Cu2O(100) with 5.6 bridging OH per nm² (a model of copper's native oxide) versus amorphous SiO2 with 4.1 OH per nm², initial uptake of tricarbonyl(trimethylenemethane)ruthenium after the inhibitor ethanol (100 Pa; a layer with a one-molecule gap in each cell wherever it stays), precursor at 10 Pa by transition-state theory on HSE06-D3(BJ)//r2SCAN+rVV10 (no better than guessing on published processes) (remark: r2SCAN+rVV10 missed its lab check on sticking probabilities; first steps on ideal surfaces, not a film's selectivity; one patch of a glass that a learned potential made; the limits are for a further step that takes 1 s or no time; the reference surface relaxed to a lower form; the slab has a lower form; this approach missed its lab check on selectivity; uptake on oxidised Cu may be too low) -> lower limit of log10 of the uptake rate on oxidised Cu over that on SiO2 (150 °C) -24.2, lower limit of log10 of the uptake rate on oxidised Cu over that on SiO2 (250 °C) -22.1, lower limit of log10 of the uptake rate on oxidised Cu over that on SiO2 (350 °C) -20.5, upper limit of log10 of the uptake rate on oxidised Cu over that on SiO2 (150 °C) -18.2, upper limit of log10 of the uptake rate on oxidised Cu over that on SiO2 (250 °C) -12.4, upper limit of log10 of the uptake rate on oxidised Cu over that on SiO2 (350 °C) -8.2